Task: estimate the r2SCAN+D4 result for HI (P-4, No. 81).
Answer: net magnetic moment μ 0.00 μB/atom